formula	space group	system	theory	result
CrSi2-type Sn2Hf (11-21) surface	-	-	RPBE	DFT (RPBE) adsorption energy for N* -1.30 eV
Ga3ZnCa2	#8	-	RPBE	DFT (RPBE) adsorption energy for N* -0.13 eV
Tm3AsS2	#71	-	RPBE	DFT (RPBE) adsorption energy for N* 0.64 eV
Ti4MgN5 (010) surface	#71	-	RPBE	DFT (RPBE) adsorption energy for N* 1.13 eV
Al8Fe4U (100) surface	#139	slab: large	RPBE	DFT (RPBE) adsorption energy for N* -1.65 eV; DFT (RPBE) adsorption energy for O* -1.80 eV; ΔE_N* − ΔE_O* (RPBE) 0.15 eV
TiCu2	Cmcm	(001) surface	RPBE	DFT (RPBE) adsorption energy for N* -1.00 eV
AlLa2Ge2 (20-1) surface	#15	-	RPBE	DFT (RPBE) adsorption energy for N* -1.26 eV
IrCa3 (010) surface	#62	-	RPBE	DFT (RPBE) adsorption energy for N* -0.09 eV